{"formula": "CaRhZn", "sg": "Pnma", "case": "(010) surface, 6.6 Å film", "xc": "r2SCAN+SOC", "work function [eV]": 3.33}
{"formula": "copper", "sg": "Fm-3m, No. 225", "case": "point defect Sn_Cu, 1/27 substitution", "xc": "r2SCAN meta-GGA", "remark": "doubtful", "ΔE_sub [eV]": 0.55}
{"formula": "Nb3Ru", "sg": "Fm-3m, No. 225", "case": "neutral point defect C_i, supercell size: 32 atoms", "xc": "AM05", "N(E) within ~0.4 eV of E_F [states/eV per atom]": 0.617}
{"formula": "BaCeN2", "sg": "P63/mmc", "case": "neutral Cu interstitial, 32-atom cell, from the pure elements", "xc": "r2SCAN meta-GGA", "remark": "doubtful: it includes the strain energy of another functional's geometry", "energy of formation [eV]": 3.19}
{"formula": "Fe3Co2NiGe3", "sg": "Amm2, No. 38", "xc": "HSE12", "magnetic moment per atom [μB per atom]": 1.26}
{"formula": "ordered AgCl0.5Br0.5(100) surface", "sg": "Fmm2, No. 42", "case": "5.6 Å thick layer", "xc": "HSE06 hybrid DFT", "electron affinity [eV]": 3.59}
{"formula": "RbPdF6(11-20) surface", "sg": "R-3m, No. 166", "case": "7.7 Å thick layer", "xc": "DFT (PBEsol)", "N(E) within ~0.2 eV of E_F [states/eV per atom]": 1.600}
{"formula": "YCuSTe", "sg": "P21/c", "case": "(100) surface, 12.4 Å film", "xc": "HSE06 hybrid DFT", "surface energy [J m⁻²]": 0.74}
{"formula": "Rb2PBr5(100) surface", "sg": "I4mm, No. 107", "case": "15.4 Å thick layer", "xc": "mBEEF", "electron affinity [eV]": 3.38}
{"formula": "LaMn12", "sg": "I4/mmm, No. 139", "case": "point defect Mo_Mn (14-fold site), 8.33% Mo doping", "xc": "r2SCAN meta-GGA", "remark": "doubtful", "N(E) within ~0.4 eV of E_F [states/eV per atom]": 0.869, "spin polarisation of the electronic states near the Fermi level [%]": 2.61, "total magnetization of the cell [μ_B]": 9.238, "highest spin moment of any atom [μ_B]": 3.551}
{"formula": "Ti5Ga2Sn", "sg": "Fmmm, No. 69", "case": "neutral point defect V_Sn, supercell size: 32 atoms", "xc": "HSE06 hybrid DFT", "N(E) within ~0.4 eV of E_F [states/eV per atom]": 0.680}
{"formula": "ScZr3Cu4", "sg": "P4/mmm", "xc": "DFT (PBEsol)", "K_0 [GPa]": 120}